Compound  Symmetry  Functional  Formation energy [eV/atom]
K₅H₄F  C2/m  r2SCAN meta-GGA  -0.81
Sc₄CSeS₂  P2/m  GGA-PBEsol  -1.63